Simulation summary

HSE06-D3(BJ) on r²SCAN+rVV10 geometries gives a parallel bilayer of CdI2-type ZnI2 in AbC CaB stacking (sites labeled bottom to top, uppercase for anions and lowercase for cations) (remark: not checked against measurements; sensitive to the layer spacing, which this method didn't relax) an energy relative to AbC AbC stacking of 99.83 meV per unit cell.

rev-vdW-DF2 gives a stack of two identically oriented MgBr2 monolayers in the AbC BcA arrangement (sites labeled bottom to top, uppercase for anions and lowercase for cations) (remark: not checked against measurements; sensitive to the choice of valence shells) an energy relative to AbC AbC stacking of 2.45 meV per unit cell and an interlayer spacing between the facing atomic planes of 3.275 Å.

DFT-LDA predicts that a parallel bilayer of CdI2-type ZnBr2 on ZrSe2 in AbC CaB stacking (stacking notation starts at the bottom, capitals mark anions, common in-plane lattice imposed on the layers) (remark: not checked against measurements; rough, as the gap is nearly or fully closed) has an energy relative to AbC AbC stacking of 62.78 meV per unit cell, an interlayer spacing between the facing atomic planes of 3.633 Å and an electrostatic potential step (vacuum above minus below) of 177.9 mV.

rev-vdW-DF2 gives a bilayer of ZrSSe (Se-Zr-S from the bottom) on SnS2 in AbC BcA stacking (sites lettered from the bottom, anions in capitals, strained to a common lattice) (remark: not checked against measurements; sensitive to the choice of valence shells) an energy relative to AbC AbC stacking of 20.75 meV per unit cell and an interlayer spacing between the facing atomic planes of 3.048 Å.

DFT-LDA gives SnSSe on SnS2 with the Se plane at the interface (Se-Sn-S upward), AbC BcA stacking (stacking notation starts at the bottom, capitals mark anions, common in-plane lattice imposed on the layers) (remark: not checked against measurements) an energy relative to AbC AbC stacking of 27.06 meV per unit cell, an interlayer spacing between the facing atomic planes of 2.960 Å, an electrostatic potential step (vacuum above minus below) of -247.2 mV, an interlayer shear mode of rigid layers of 16.0 cm-1 and an interlayer breathing mode of rigid layers of 30.8 cm-1.

optB86b-vdW gives a MgCl2-on-SnS2 parallel bilayer in the intermediate stacking midway between AbC AbC and AbC BcA (stacking notation starts at the bottom, capitals mark anions, common in-plane lattice imposed on the layers) (remark: not checked against measurements) an energy relative to AbC AbC stacking of 12.30 meV per unit cell, an interlayer spacing between the facing atomic planes of 3.200 Å and an electrostatic potential step (vacuum above minus below) of 94.7 mV.

DFT-LDA gives a bilayer of ZrSSe (S-Zr-Se from the bottom) on HfSe2 in AbC BcA stacking (sites lettered from the bottom, anions in capitals, strained to a common lattice) (remark: not checked against measurements; rough, as the gap is nearly or fully closed) an energy relative to AbC AbC stacking of 42.53 meV per unit cell, an interlayer spacing between the facing atomic planes of 3.015 Å, an electrostatic potential step (vacuum above minus below) of -142.8 mV, an interlayer shear mode of rigid layers of 7.3 cm-1 and an interlayer breathing mode of rigid layers of 30.6 cm-1.

HSE06-D3(BJ) on r²SCAN+rVV10 geometries gives a bilayer of PtSSe (Se-Pt-S from the bottom) on PtSSe (S-Pt-Se from the bottom) midway between AbC AbC and AbC BcA stacking (sites labeled bottom to top, uppercase for anions and lowercase for cations) (remark: not checked against measurements; sensitive to the layer spacing, which this method didn't relax) an energy relative to AbC AbC stacking of 46.73 meV per unit cell.